crystal  case  theory  remark  result
a free-standing (111) film of 2 cation layers cut from polar orthorhombic (Pca21) ZrO2  polar axis c, in-plane lattice relaxed, with areas as cut, bare, faces named by its polarization as cut  r2SCAN+rVV10  this method missed its lab check; the film left that phase as it relaxed, and what it became depends on the search  Δd_1,2/d_bulk (cation layers counted from the positive-polarization face) 7.6 %
slab model of the orthorhombic Pca21 Hf0.5Zr0.5O2 (101) surface (free-standing, 12 cation layers)  spontaneous polarization along c, Hf/Zr/Hf/Zr plane sequence, 3 H2O/37 Å² adsorbed on each face, 1 H⁺/37 Å² shifted from the + face to the − face  r2SCAN+rVV10  not checked against measurements  Δd_1,2/d_bulk (cation layers counted from the positive-polarization face) -9.7 %; Δd_2,3/d_bulk (cation layers counted from the positive-polarization face) 4.8 %; Δd_3,4/d_bulk (cation layers counted from the positive-polarization face) -2.1 %; Δd_4,5/d_bulk (cation layers counted from the positive-polarization face) 0.3 %; Δd_5,6/d_bulk (cation layers counted from the positive-polarization face) -0.2 %; Δd_6,7/d_bulk (cation layers counted from the positive-polarization face) -0.1 %
vacuum-separated HfO2 (010) slab containing 6 cation layers and constructed from the monoclinic structure (space group P21/c)  with 1 × (3 O → 2 N) substitution on each surface per 26 Å² cell  r2SCAN+rVV10  not checked against measurements  percent change in the distance between cation planes 1 and 2 with respect to the bulk (counting inward from each surface and averaging the two) -5.7 %; percent change in the distance between cation planes 2 and 3 with respect to the bulk (counting inward from each surface and averaging the two) 0.5 %; percent change in the distance between cation planes 3 and 4 with respect to the bulk (counting inward from each surface and averaging the two) 0.0 %
a free-standing (110) film of 9 cation layers cut from cubic (fluorite, Fm-3m) CeO2  bare  r2SCAN+rVV10  this method missed its lab check  percent change in the distance between cation planes 1 and 2 with respect to the bulk (counting inward from each surface and averaging the two) -13.3 %; percent change in the distance between cation planes 2 and 3 with respect to the bulk (counting inward from each surface and averaging the two) 6.6 %; percent change in the distance between cation planes 3 and 4 with respect to the bulk (counting inward from each surface and averaging the two) -2.5 %; percent change in the distance between cation planes 4 and 5 with respect to the bulk (counting inward from each surface and averaging the two) 0.7 %
a free-standing (100) film of 6 cation layers cut from rutile (P42/mnm) SnO2  2×1 cell, with 2 HF taken up on each face per 30 Å² cell  r2SCAN+rVV10  not checked against measurements  percent change in the distance between cation planes 1 and 2 with respect to the bulk (counting inward from each surface and averaging the two) -0.4 %; percent change in the distance between cation planes 2 and 3 with respect to the bulk (counting inward from each surface and averaging the two) -0.2 %; percent change in the distance between cation planes 3 and 4 with respect to the bulk (counting inward from each surface and averaging the two) -0.1 %
8-cation-layer α-Al2O3(01-12) slab (corundum, R-3c) in vacuum  indexed with a = 4.8 Å, b = 4.8 Å, c = 13.0 Å, 1 × (O → 2 F) per 24 Å² surface cell on each side  r2SCAN+rVV10  not checked against measurements  percent change in the distance between cation planes 1 and 2 with respect to the bulk (counting inward from each surface and averaging the two) 3.8 %; percent change in the distance between cation planes 2 and 3 with respect to the bulk (counting inward from each surface and averaging the two) 0.5 %; percent change in the distance between cation planes 3 and 4 with respect to the bulk (counting inward from each surface and averaging the two) 0.0 %; percent change in the distance between cation planes 4 and 5 with respect to the bulk (counting inward from each surface and averaging the two) -0.1 %
freestanding (001)-oriented film of TiO2 in the α-PbO2 structure (Pbcn, 5 cation layers thick)  indices based on a 4.5 × 5.5 × 4.9 Å unit cell, bare surfaces  r2SCAN+rVV10  this method missed its lab check  percent change in the distance between cation planes 1 and 2 with respect to the bulk (counting inward from each surface and averaging the two) -2.8 %; percent change in the distance between cation planes 2 and 3 with respect to the bulk (counting inward from each surface and averaging the two) 1.1 %
freestanding (10-10)-oriented film of wurtzite GaN (P63mc, 6 cation layers thick)  2×1 lateral supercell (A = 33 Å²), top and bottom surfaces each carrying 2 HF  r2SCAN+rVV10  not checked against measurements  percent change in the distance between cation planes 1 and 2 with respect to the bulk (counting inward from each surface and averaging the two) 0.1 %; percent change in the distance between cation planes 2 and 3 with respect to the bulk (counting inward from each surface and averaging the two) -0.1 %; percent change in the distance between cation planes 3 and 4 with respect to the bulk (counting inward from each surface and averaging the two) -0.1 %